Q: What does DFT (r2SCAN) give for SnGeTe2 [Cm]?
A: The min. internuclear distance is 2.820 Å.